compound, symmetry, case, method, remark, result
Nb4N3, I4/mmm, "interstitial Cl, most stable site, Cl next to 6 Nb and 12 N", r²SCAN, -, smallest ħω of the three localized Cl modes in a rigid host lattice 35 meV; energy quantum of the second-highest of the three localised chlorine vibrations with the host held fixed 35 meV; highest Cl vibrational frequency ħω in the rigid-lattice approximation 40 meV
Sr/Sn co-substituted wurtzite GaN with cation-site fractions of 16.7% Sr and 16.7% Sn, -, "zero pressure, one Ga32Sr8Sn8N48 SQS", r²SCAN+rVV10, -, mass per unit volume 5.945 g/cm3
layered h-AlN (constrained flat) doped with 2.08 cat.% Si and with C on 2.08% of the anion sites, -, "zero pressure, one Al47SiCN47 SQS", PBEsol, not checked against measurements, lattice parameter a 3.299 angstrom; unit-cell parameter c 4.152 angstrom
aqueous Si-O scission with H3PO4 as the etching species (Si(OH)F2-OSiH3 cluster for SiO2), -, "2 additional explicit water molecules, 1 M etchant, associative mechanism", ωB97M-V/C-PCM//B3LYP-D4, this method missed its lab check, "ΔG_RC relative to isolated reactants (T = 25 °C) 8.0 kJ/mol; Gibbs free energy of the first transition state (Si-O bond formation) relative to the separated reactants at 25 °C 21.5 kJ/mol; ΔG for forming the first intermediate, an adduct, from the separate reactants at 25 °C 10.2 kJ/mol; Gibbs free energy of the second intermediate (adduct) relative to the separated reactants at 25 °C 47.5 kJ/mol; Gibbs free energy change from the separated reactants to the product complex at 25 °C 35.5 kJ/mol"
reaction Si2H6* + I* → SiH3SiH2* + HI* on Si-terminated Mo3Si(110) precovered with 5.9 I per nm², -, supercell area of 1.35 nm², RPBE//rev-vdW-DF2, "the barrier may be too high, as the path starts above the reactants' lowest state; the layer rearranges into a higher form than its reference, and a lower one may exist", transition-state energy relative to the separately adsorbed products 1.80 eV
"ZrO2, polar orthorhombic phase (Pca21)", -, "biaxial strain -3% in the (101) film plane, domain-wall-free switching through Pbcm with oxygen anions penetrating the cation planes", r²SCAN+rVV10, not checked against measurements, energy barrier for polarization reversal 92.6 meV per formula unit; spontaneous polarization P_s (half the switched charge along c) 63.3 μC/cm2; P_s along the film normal 46.9 μC/cm2
amorphous In-Zn-O with In:Zn = 1:5, -, "O atom (bonded to 2 In and 2 Zn; 2.76 Å from the defect) at interstitial H (charge -1; as a hydroxyl; nearest metals Zn at 2.4 Å, Zn at 2.4 Å, Zn at 2.6 Å, Zn at 2.8 Å and In at 2.9 Å)", r²SCAN, "such values missed their lab check; a learned potential made the glass; it may ionize in a larger cell; metals trap two of the electrons, and in HSE06 such forms are almost never as stable as charge +1", electric quadrupole coupling constant C_Q of the O-17 nucleus -1.39 MHz; quadrupolar asymmetry 0.69
amorphous Ga-Zn-O with Ga:Zn = 1:1, -, "O atom (bonded to 2 Ga and 1 Zn at 1.85 to 1.95 Å) (the higher in coupling of 2 such), pristine, quenched model 8", r²SCAN, such values missed their lab check; a learned potential made the glass, electric quadrupole coupling constant C_Q of the O-17 nucleus 6.38 MHz; quadrupolar asymmetry 0.34